Computed values

## oxygen vacancy (V_O) in the vicinity of the Al2SiO5/GaN(0001) interface, 3.7 Å into a-Al2SiO5 from interface 2, N-face GaN(000-1)/a-Al2SiO5, site bonded to 1 Al and 1 Si
HISS results
remark: one site in one model; shallow levels aren't counted; includes a wider rearrangement of the stack; a lower structure may be missing
equilibrium charge state with E_F = E_VBM of GaN: 2 e
stable charge state for the Fermi level at the GaN conduction band minimum: 0.00 e